Simulation summary

When the B_{Mg}–Ga_{Mg} center in magnesium monoxide (MgO) (charge +1, spin 1/2, about Cs symmetry, nucleus: Mg with 6 O at 2.04 to 2.12 Å and 1 B at 2.53 Å, 2.53 Å from the atom with the most spin) is calculated with DD-PBE0 on HSE06 geometries (remark: this charge is never the stable one; the isotropic part lacks core polarization), the isotropic ²⁵Mg hyperfine coupling a is -3.29 MHz and the axial ²⁵Mg hyperfine coupling b (A∥ = a + 2b) is -0.15 MHz.